Calculated properties

Compound & Case & Functional & Remark & G$_{rel}$ of the reactant complex (RC) at 25 °C, with the infinitely separated reactants set to zero [kJ mol⁻¹] & ΔG$_{TS1}$ relative to the sum of the isolated reactants (Si–O bond making, T = 25 °C) [kJ mol⁻¹] & ΔG of the first intermediate (adduct) vs. separated reactants at 25 °C [kJ mol⁻¹] & Gibbs free energy of the second intermediate (adduct) relative to the separated reactants at 25 °C [kJ mol⁻¹] & Relative free energy ΔG of the adduct INT3 at 25 °C with the separated reactants as reference [kJ mol⁻¹] & Relative Gibbs energy of TS4 (Si-O bond forming, 25 °C, separated reactants = 0) [kJ mol⁻¹] \\
\hline
H$_{3}$O⁺-mediated Si–N hydrolysis in the SiN_x cluster model Si(NH$_{2}$)$_{2}$(OH)-NHSiH$_{3}$ in aqueous acid & 4 extra explicit H2O, [etchant] = 1 M, associative pathway & ωB97M-V/C-PCM//B3LYP-D4 & this method missed its lab check & -26.8 & -4.5 & -24.1 & -5.7 & -66.8 & -18.2 \\